* SrCa₂PbCl₈ in P2/m: r²SCAN+rVV10 E above hull 48 meV/atom, atomisation energy per atom 4.12 eV/atom, crystal density 3.09 g cm⁻³, formation enthalpy with spin-orbit coupling -2.429 eV/atom
* BiGaAlSe₄ in P4/nnc: r²SCAN+rVV10 avg. Bader vol. (Bi) 29.4 Å3, avg. Bader vol. (Ga) 13.7 Å3, avg. Bader vol. (Al) 6.2 Å3, avg. Bader vol. (Se) 34.3 Å3
* Cs₃Np₂Cl₉ in R-3c: r²SCAN+U magnetic moment per atom 0.00 Bohr magnetons per atom
* CuGa5S8 in P-42m: DFT-r2SCAN modulus of elasticity in shear 32.3 GPa, elastic modulus (E) 80.5 GPa, Poisson's ratio ν 0.25, crystal density 3.85 g cm⁻³, B 52.6 GPa, universal elastic anisotropy index 0.97
* Ca₂RuCu₃Ga₄ in P-4m2: DFT-r2SCAN nearest-neighbour Cu–Ga distance 2.46 Å, nearest-neighbour Ru–Ga distance 2.46 Å, nearest-neighbour Ca–Cu distance 3.10 Å
* Ta4GaC2 in Cmcm: DFT-r2SCAN electron occupation of the 5d subshell per tantalum atom 3.9, centre of gravity of the occupied Ta 5d states with respect to the Fermi energy -3.45 eV, electron occupation of the 4s subshell per gallium atom 1.1, centre of gravity of the occupied Ga 4s states with respect to the Fermi energy -7.82 eV, electron occupation of the 4p subshell per gallium atom 2.5, centre of gravity of the occupied Ga 4p states with respect to the Fermi energy -3.51 eV
* Ti5Si2Sb in I4/mcm: DFT-r2SCAN plasma frequency ωp 2.44 eV, rms electron group velocity at EF 2.10 ×10⁵ m/s, resistivity–mean free path product (ρλ) 18.5 ×10⁻¹⁶ Ω m², plasma frequency along the direction where it is lowest 2.12 eV, largest principal value of ωp 2.97 eV, resistivity × MFP along the best axis 12.2 ×10⁻¹⁶ Ω m²
* Ni₃Ir₁₃ in Amm2: DFT-r2SCAN mean Bader effective charge QB of Ni 0.34 e, mean Bader effective charge QB of Ir -0.08 e